- pseudomorphic Rh on Os(0001): PBEsol (remark: the same calculation in r2SCAN+rVV10 missed its lab check on wetting) formation energy per atom of monolayer 1 relative to the unstrained bulk metal (negative = wetting) -0.39 eV, energy per atom to add ML 2, referenced to strain-free bulk metal 0.06 eV, energy per atom to add ML 3, referenced to strain-free bulk metal 0.07 eV, γ(1 ML/substrate) − γ(bare substrate), with μ_metal = E_bulk -0.97 J m-2, per-atom atomization energy of the first adsorbed monolayer, to free atoms and the bare substrate 7.07 eV, energy per atom to bury the first monolayer beneath the top substrate layer 0.58 eV
- low-density non-crystalline InGaZnO₄ (mass density 5.24 g/cm³), O atom (bonded to 3 In; 2.15 Å from the defect) at interstitial H (charge +1; as a hydroxyl; nearest metals Zn at 2.5 Å, Zn at 2.6 Å, Zn at 2.6 Å, In at 2.7 Å and In at 3.2 Å): r²SCAN (remark: not checked against measurements; a learned potential made the glass; includes a lasting rearrangement of the glass; without the cell's charged background, about 0.2 eV higher per unit of positive charge; with the core hole its sign may differ) O 1s binding energy shift in the initial-state approximation, relative to the O mean in the pristine film 0.00 eV, initial-state O 1s core-level binding energy shift relative to the same atom in the defect-free structure 0.36 eV